Simulation summary

A Hf atom (bonded to 4 F, and to 2 O of the surface) of intact adsorbed HfF4 on hydroxylated monoclinic HfO2(-111), with 2.3 terminal OH and 2.3 bridging OH per nm² (coverage 0.76 per nm²) was studied in HSE06 ΔSCF on r2SCAN+rVV10 geometries (remark: its lab check passed, but had no case like this; less sure for a transition metal in a compound), where its XPS chemical shift of Hf 4f7/2 from the substrate component equals 1.04 eV.